Calculated properties

compound; system; theory; remark; result
Si(100)-(2×1), with one OH and one H on each dimer, and every OH on the same side of the row; "Ga atom (in C2H6Ga; bonded to 2 C, and to 2 O of the surface) of the adsorbed product of the step O-H* + GaMe3 → O-GaMe2* + CH4, coverage 0.85 per nm²"; PBEsol ΔSCF on r²SCAN+rVV10 geometries; "its lab check passed, but had no case like this; the surface is metastable, as it has a lower form; its calibration, in a metal, may not carry over; the product may have lower forms"; Ga 2p3/2 BE (vs. E_vac of the adsorbate-free surface, one-point calibration to experiment) 1121.71 eV
bare GaN (10-10) substrate; "surface Ga atom (bonded to 3 N, and to O of the adsorbate; level with the adsorbate-free surface's top heavy atom) beside intact adsorbed N2O, adsorbed at an areal density of 1.01/nm²"; r²SCAN ΔSCF on r²SCAN+rVV10 geometries; "its lab check passed, but had no case like this; its calibration, in a metal, may not carry over"; Ga 2p3/2 BE (vs. E_vac of the adsorbate-free surface, one-point calibration to experiment) 1121.98 eV
bare β-Ga2O3 (010) surface; "surface Ga atom (bonded to 5 O, and to O of the adsorbate; 1.6 Å below the adsorbate-free surface's top heavy atom) beside intact adsorbed HCOOH, adsorbed at an areal density of 0.73/nm²"; HSE06 ΔSCF on r²SCAN+rVV10 geometries; "its lab check passed, but had no case like this; the surface is metastable, as it has a lower form; its calibration, in a metal, may not carry over; at best metastable, as a reacted form is lower; a bond of the surface opens"; Ga 2p3/2 BE (vs. E_vac of the adsorbate-free surface, one-point calibration to experiment) 1123.28 eV
bare GaAs (110) substrate; "surface Ga atom (bonded to 3 As, and to C of the adsorbate; 0.3 Å below the adsorbate-free surface's top heavy atom) beside intact adsorbed MgCp2, adsorbed at an areal density of 0.74/nm²"; HSE06 ΔSCF on r²SCAN+rVV10 geometries; "its lab check passed, but had no case like this; partly dissociated, with a bond stretched by over 18%; its calibration, in a metal, may not carry over"; Ga 2p3/2 BE (vs. E_vac of the adsorbate-free surface, one-point calibration to experiment) 1121.77 eV
(0001) surface of ruthenium with every fcc hollow occupied by one hydrogen atom; "Ga atom (in a molecule with no bond to the surface; bonded to 3 C) of intact adsorbed GaEt3, adsorbed at an areal density of 0.99/nm²"; PBEsol ΔSCF on r²SCAN+rVV10 geometries; "its lab check passed, but had no case like this; its calibration, in a metal, may not carry over; a charge-transfer final state, so the main line may lie higher"; Ga 2p3/2 binding energy (referenced to the Fermi level, calibrated to one measured line) 1116.06 eV
a-InGaZnO4 (6.9 OH/nm²); "surface Ga atom (bonded to 3 O, and to N of the adsorbate; 1.0 Å below the adsorbate-free surface's top heavy atom) beside the adsorbed product of the step O-Ta(NMe2)4* + H2O → O-Ta(NMe2)3(OH)* + HNMe2 (earlier: Ta(NMe2)5 binds at O-H and loses NMe2 as HNMe2), adsorbed at an areal density of 0.86/nm²"; PBEsol ΔSCF on r²SCAN+rVV10 geometries; "its lab check passed, but had no case like this; one small patch, and a learned potential made the glass; the surface is metastable, as it has a lower form; its calibration, in a metal, may not carry over; the product may have lower forms"; Ga 2p3/2 BE (vs. E_vac of the adsorbate-free surface, one-point calibration to experiment) 1121.70 eV
hydroxylated monoclinic ZrO2(-111), with 4.5 bridging OH per nm²; Ga atom (bonded to 3 C, and to O of the surface) of intact adsorbed GaEt3, coverage 0.75 per nm²; r²SCAN ΔSCF on r²SCAN+rVV10 geometries; "its lab check passed, but had no case like this; its calibration, in a metal, may not carry over; a bond of the surface opens"; Ga 2p3/2 BE (vs. E_vac of the adsorbate-free surface, one-point calibration to experiment) 1120.61 eV